* AlH2(N(CH3)2) adsorbed on Al/Ni-terminated NiAl(110): rev-vdW-DF2 zero-point energy change on adsorption 0.05 eV, net Bader charge on the adsorbate -0.02 e, work function change on adsorption (one adsorbate per 0.94 nm²) -0.51 eV, highest harmonic wavenumber of the adsorbate 2994 cm-1
* CH3F adsorbed on the Mo(110) surface: rev-vdW-DF2 zero-point energy change on adsorption 0.03 eV, net Bader charge on the adsorbate -0.06 e, work function change on adsorption (one adsorbate per 1.12 nm²) -0.65 eV, highest harmonic wavenumber of the adsorbate 3069 cm-1
* cyclo-C(CH2)CHCHCHCH adsorbed on Rh(211): rev-vdW-DF2 zero-point energy change on adsorption 0 eV, net Bader charge on the adsorbate -0.21 e, work function change on adsorption (one adsorbate per 1.07 nm²) -0.71 eV, highest harmonic wavenumber of the adsorbate 3118 cm-1
* PH3 adsorbed on Mo/Si-terminated tetragonal MoSi2(110): rev-vdW-DF2 zero-point energy change on adsorption 0.09 eV, net Bader charge on the adsorbate 0.00 e, work function change on adsorption (one adsorbate per 1.25 nm²) -0.30 eV, highest harmonic wavenumber of the adsorbate 2304 cm-1